Simulation summary

## monoclinic hafnium dioxide in P21/c, N-on-O substitution, on the O site with 3 Hf neighbours at a mean 2.08 Å, net spin 0 μB at charge +3 and 1 μB at charge +2, in a metastable form at charge +2
r²SCAN results
remark: one charge is never the lowest (negative U); a lower electronic state was found; the carrier changes its orbital on the way; one vibration describes it poorly; the host also self-traps holes; such barriers missed their lab check, and real ones can be far lower
height of the crossing point above the initial-state minimum in the configuration coordinate diagram, hole capture at q = +2: 0.29 eV